{"formula": "single H trapped at an O vacancy in amorphous In–La–O with an In:La cation ratio of 5:1", "case": "mean over sites", "xc": "HSE06 (relaxed in HSE06) + transition-state theory with r2SCAN prefactors", "remark": "a learned potential made the glass; not checked against measurements; in r2SCAN it would probably ionise first at some sites", "base-10 logarithm of the transition-state-theory rate (per second) for metal-bound H to hydroxyl conversion over the lowest barrier, q = +1, 100 °C": -2.8, "base-10 logarithm of the transition-state-theory rate (per second) for metal-bound H to hydroxyl conversion over the lowest barrier, q = +1, 250 °C": 1.6, "base-10 logarithm of the transition-state-theory rate (per second) for metal-bound H to hydroxyl conversion over the lowest barrier, q = +1, 400 °C": 4.2}
{"formula": "Cl_i in a-Ga-Zn-O (Ga:Zn = 1:1)", "case": "mean over sites", "xc": "HSE06 + transition-state theory with r2SCAN prefactors", "remark": "a learned potential made the glass; not checked against measurements; a lower hop is often missed; one hop doesn't show how mobile it is", "log10 of the Cl hopping rate in s⁻¹ over the lowest barrier, charge state -1, at 100 °C": -5.5, "log10 of the Cl hopping rate in s⁻¹ over the lowest barrier, charge state -1, at 250 °C": -0.2, "log10 of the Cl hopping rate in s⁻¹ over the lowest barrier, charge state -1, at 400 °C": 2.6}
{"formula": "an interstitial N2 molecule in amorphous In-Ga-Zn oxide (In:Ga:Zn = 1:2:1)", "case": "mean over sites beside voids", "xc": "HISS + transition-state theory with r2SCAN prefactors", "remark": "a learned potential made the glass; not checked against measurements; a lower hop is often missed; one hop doesn't show how mobile it is", "log₁₀(k/s⁻¹) of the lowest-barrier N2 migration hop at 100 °C, q = 0": -17.4, "log₁₀(k/s⁻¹) of the lowest-barrier N2 migration hop at 250 °C, q = 0": -8.8, "log₁₀(k/s⁻¹) of the lowest-barrier N2 migration hop at 400 °C, q = 0": -4.1}
{"formula": "H_i in a-In-Hf-O (In:Hf = 5:1)", "case": "mean over sites", "xc": "DD-PBE0 + transition-state theory with r2SCAN prefactors", "remark": "a learned potential made the glass; not checked against measurements", "log10 k_hop(100 °C) in s⁻¹, minimum-E_a H⁺ transfer to a neighbouring O, defect charge +1": 4.7, "log10 k_hop(250 °C) in s⁻¹, minimum-E_a H⁺ transfer to a neighbouring O, defect charge +1": 7.0, "log10 k_hop(400 °C) in s⁻¹, minimum-E_a H⁺ transfer to a neighbouring O, defect charge +1": 8.3}